{"formula": "MgZn7Se8", "sg": "F-43m, #216", "case": "Ti_i, an ordered alloy", "xc": "DFT-HSE06", "remark": "a lower state may be missing; less sure for a partly filled d or f shell; the host's gap may be too narrow; this method missed its lab check", "(+2/+1) level relative to the valence band maximum [eV]": 1.66, "(+2/+1) level's depth below the conduction band minimum [eV]": 0.84}
{"formula": "rutile GeO2", "sg": "P42/mnm", "case": "Rh on Ge's site, net spin 1 μB at charge 0 and 0 μB at charge -1", "xc": "DFT-r2SCAN", "remark": "this method missed its lab check", "(0/-1) level relative to the valence band maximum [eV]": 1.37, "(0/-1) level's depth below the conduction band minimum [eV]": 1.13}
{"formula": "C", "sg": "Fd-3m, #227", "case": "In_C, net spin 1 μB at charge 0 and 0 μB at charge -1", "xc": "HISS", "remark": "this method missed its lab check", "(0/-1) level relative to the valence band maximum [eV]": 1.88, "(0/-1) level's depth below the conduction band minimum [eV]": 4.13}
{"formula": "zinc-blende GaP", "sg": "F-43m", "case": "Se on P's site", "xc": "DFT-HSE06", "remark": "a less sure level; may be too deep; this method missed its lab check", "(+1/0) level relative to the valence band maximum [eV]": 2.20, "(+1/0) level's depth below the conduction band minimum [eV]": 0.06, "observed": "GaP (F-43m): defect level below the conduction band 0.105 eV (for Se, donor); GaP (zincblende, F-43m): defect level below the conduction band 0.102 eV (for Se, donor, P site)"}
{"formula": "InGaZnO4", "sg": "P2/m", "case": "W on In's site next to Zn on Ga's site, with its cations ordered, on the In site with 6 O neighbours at a mean 2.19 Å, net spin 1 μB at charge +1 and 2 μB at charge 0, in a metastable form at charge +1", "xc": "DFT-HSE06", "(+1/0) level relative to the valence band maximum [eV]": 2.89, "(+1/0) level's depth below the conduction band minimum [eV]": 0.13}
{"formula": "MgO", "case": "H_i, net spin 1 μB at charge 0 and 0 μB at charge -1", "xc": "DFT-r2SCAN", "remark": "one charge is never the lowest (negative U); this method missed its lab check", "(0/-1) level relative to the valence band maximum [eV]": 3.51, "(0/-1) level's depth below the conduction band minimum [eV]": 2.18}
{"formula": "BiSbTe3", "sg": "P2/m, #10", "case": "Ru_Sb, an ordered alloy", "xc": "r2SCAN+rVV10 with HSE06 band edges", "remark": "an unsure finite-size correction; spin-orbit coupling matters here, and is left out; less sure for a partly filled d or f shell; this method missed its lab check", "(0/-1) level relative to the valence band maximum [eV]": 0.15, "(0/-1) level's depth below the conduction band minimum [eV]": 0.45}
{"formula": "3C-SiC", "sg": "F-43m", "case": "Mn on Si's site, net spin 3 μB at charge 0 and 4 μB at charge -1", "xc": "DD-r2SCAN", "(0/-1) level relative to the valence band maximum [eV]": 1.76, "(0/-1) level's depth below the conduction band minimum [eV]": 0.84}
{"formula": "diamond-cubic Ge", "sg": "Fd-3m", "case": "P on Ge's site next to P on Ge's site, net spin 1 μB at charge +1 and 0 μB at charge 0", "xc": "DFT-r2SCAN", "remark": "the pair isn't bound at some charges; this method missed its lab check", "(+1/0) level relative to the valence band maximum [eV]": 0.21, "(+1/0) level's depth below the conduction band minimum [eV]": 0.24}
{"formula": "interstitial Mo in amorphous Y2O3", "case": "mean over cells' lowest sites", "xc": "r2SCAN+rVV10 on r2SCAN geometries", "remark": "not checked against measurements; a learned potential made the glass; an electronic state is unsure", "(+3/+2) level relative to the valence band maximum [eV]": 2.79, "(+2/+1) level relative to the valence band maximum [eV]": 2.94}
{"formula": "ceria (CeO2)", "case": "Hf_Ce", "xc": "DD-RSH-CAM", "remark": "spin-orbit coupling matters here, and is left out; less sure for a partly filled d or f shell; r2SCAN misplaces the host's 4f levels", "(+3/+2) level relative to the valence band maximum [eV]": 1.38, "(+3/+2) level's depth below the conduction band minimum [eV]": 3.76, "(+2/0) level relative to the valence band maximum [eV]": 1.94, "(+2/0) level's depth below the conduction band minimum [eV]": 3.20}
{"formula": "Ga7AlAs8", "sg": "F-43m", "case": "interstitial O, an ordered alloy", "xc": "r2SCAN with HSE06 band edges", "remark": "a lower state may be missing; spin-orbit coupling matters here, and is left out; a charge may not be stable", "(0/-2) level relative to the valence band maximum [eV]": 1.27, "(0/-2) level's depth below the conduction band minimum [eV]": 0.21}